DFT results

[r2SCAN+rVV10] amorphous Zr₂Al₂O₇ network, reaction Zr-O + H2O → Zr-OH + H-O of one molecule with one Zr-O bond, at one 1.97 Å bond picked for a low product, with the attacked Zr bonded to 6 O, and the leaving O to 3 Zr at angles of 104° and 146° to the bond, in the product (remark: a learned potential made the glass; other bonds change too; the molecule splits at another bond first; the attacked bond doesn't fully break): distance from the attacked Zr to the leaving O = 2.15 Å, distance from the attacked Zr to the molecule's O = 2.22 Å, distance from the molecule's O to the transferred H = 2.39 Å, distance from the leaving O to the transferred H = 0.99 Å
[r2SCAN+rVV10] amorphous ZrO₂ network, reaction Zr-O + HCl → Zr-Cl + H-O of one molecule with one Zr-O bond, single site picked for low TS energy, d(Zr–O) = 2 Å, attacked Zr coordination 6 O, leaving O coordination 2 Zr, ∠Zr–O–Zr = 146°, results for the product (remark: a learned potential made the glass; other bonds change too; the molecule falls apart with next to no barrier; the attacked bond doesn't fully break): distance from the attacked Zr to the leaving O = 2.38 Å, distance from the attacked Zr to the molecule's Cl = 2.66 Å, distance from the molecule's Cl to the transferred H = 2.49 Å, distance from the leaving O to the transferred H = 0.99 Å